## O vacancy with added N near the amorphous Al2O3/amorphous InGaZnO4 interface, depth in a-Al2O3 = 5.1 Å, relative to interface 1
DFT (r2SCAN) results
remark: one site in one model; a nearby site is lower; a lower state of another sort isn't counted; a lower structure may be missing; not checked against measurements
passivation reaction energy referenced to N2 molecules, with the Fermi level at mid-gap of amorphous InGaZnO4 (negative = exothermic): 2.14 eV
DFT reaction energy of NH3 passivation with 3/2 H2 by-product, E_F at mid-gap in amorphous InGaZnO4 (negative values exothermic): 3.13 eV

## O vacancy with added N near the amorphous HfO2/amorphous InGa3Zn2O8 interface, depth in a-HfO2 = 0.1 Å, relative to interface 2
hybrid DFT (HSE06) results
remark: one site in one model; the defect moves or rebonds away from this site; a lower structure may be missing; includes a wider rearrangement of the stack; its depth differs with its charge; not checked against measurements
passivation reaction energy referenced to N2 molecules, with the Fermi level at mid-gap of amorphous InGa3Zn2O8 (negative = exothermic): 1.93 eV
DFT reaction energy of NH3 passivation with 3/2 H2 by-product, E_F at mid-gap in amorphous InGa3Zn2O8 (negative values exothermic): 3.04 eV

## O vacancy with added N near the amorphous SiO2/amorphous InGaZnO4 interface, depth in a-InGaZnO4 = 0.8 Å, relative to interface 1
HISS results
remark: one site in one model; a lower structure may be missing; the passivant doesn't stay bonded at the defect; includes a wider rearrangement of the stack; an unsure charge correction; its depth differs with its charge; not checked against measurements
passivation reaction energy referenced to N2 molecules, with the Fermi level at mid-gap of amorphous InGaZnO4 (negative = exothermic): 0.61 eV
DFT reaction energy of NH3 passivation with 3/2 H2 by-product, E_F at mid-gap in amorphous InGaZnO4 (negative values exothermic): 1.84 eV

## an O vacancy with added N near the interface of amorphous Al2O3 on amorphous InGa3Zn2O8, 1.1 Å into the amorphous InGa3Zn2O8 from interface 1
hybrid DFT (HSE06) results
remark: one site in one model; a lower structure may be missing; includes a wider rearrangement of the stack; an unsure charge correction; its depth differs with its charge; not checked against measurements
passivation reaction energy referenced to N2 molecules, with the Fermi level at mid-gap of amorphous InGa3Zn2O8 (negative = exothermic): 1.63 eV
DFT reaction energy of NH3 passivation with 3/2 H2 by-product, E_F at mid-gap in amorphous InGa3Zn2O8 (negative values exothermic): 2.75 eV